Simulation summary

AgNa$_2$I$_4$ (P$\bar{1}$, #2) | r2SCAN+rVV10 | magnetic moment: 0.0 μ_B/atom
Cs2NaNiO4 (P21/m) | r2SCAN+rVV10 | magnetic moment: 0.0 μ_B/atom
ZrNa$_2$Ge$_2$O$_7$ (C2/c, #15) | r2SCAN meta-GGA | magnetic moment: 0.0 μ_B/atom
CuYAsP (P4/nmm, #129) | r2SCAN meta-GGA | magnetic moment: 0.0 μ_B/atom
Li2Sr2MnN4 (Cc) | r2SCAN meta-GGA | magnetic moment: 0.1 μ_B/atom
Si16Sb6As32Te9 (P-3) | r2SCAN+rVV10 | magnetic moment: 0.0 μ_B/atom
RbCrCl3 (P3121) | PBE+U | magnetic moment: 0.8 μ_B/atom
PtScB$_2$ (Pnma, #62) | r2SCAN meta-GGA | magnetic moment: 0.0 μ_B/atom
ordered Cs$_{0.5}$Li$_{0.5}$MgBi (P4/nmm, #129) | HSEsol | magnetic moment: 0.0 μ_B/atom
H4Si6CO12 (R-3m) | r2SCAN meta-GGA | magnetic moment: 0.0 μ_B/atom
ReP2O7 (P21) | r2SCAN meta-GGA | magnetic moment: 0.0 μ_B/atom
Cu$_2$SiS$_3$ (Imm2, #44) | r2SCAN meta-GGA | magnetic moment: 0.0 μ_B/atom
InMg$_2$CuSe$_4$ (Pmn2$_1$, #31) | r2SCAN meta-GGA | magnetic moment: 0.0 μ_B/atom
Al$_8$La$_3$Sr (R3m, #160) | r2SCAN meta-GGA | magnetic moment: 0.0 μ_B/atom
Mn$_2$F$_5$ (C222$_1$, #20) | r2SCAN+U (remark: the magnetic order is undecided) | magnetic moment: 0.0 μ_B/atom
α-GeTe (R3m, #160) | optB88-vdW | magnetic moment: 0.0 μ_B/atom